{"compound": "wurtzite-stannite Cu₂MnGeSe₄", "method": "DFT-r2SCAN", "magnetic moment [μB per atom]": 0.00}
{"compound": "Ir₂NbAl (101)", "space_group": "No. 139", "method": "DFT-r2SCAN", "surface energy [J/m²]": 2.42}